DFT results

formula; symmetry; theory; remark; formation energy referenced to the R3m phases of KNbO3 and RbNbO3 [meV/atom]
KRb2Nb3O9; P3m1; HSE06; doubtful: it includes the strain energy of another functional's geometry; 2.364